First-principles data

We ran PET-OMAD-S (machine-learned potential) on SnSi₃CGe₃ [Pmm2, No. 25] and found that its atomic volume is 19.6 Å^3/atom.
When WMo₃S₅Se₃ [Pm, No. 6] (+2% strain applied along the [010] axis) is calculated with r2SCAN+rVV10, the calculated bandgap is 0.81 eV.
We ran PET-MAD-S 1.6 (machine-learned potential) on GeScSbTe₄ [I-4m2, No. 119] and found that its atomic volume is 30.8 Å^3/atom.
We ran PBE+D3(BJ) on Sn₂S₃Se [P3m1, No. 156] and found that its formation energy from the elements is -0.49 eV atom⁻¹.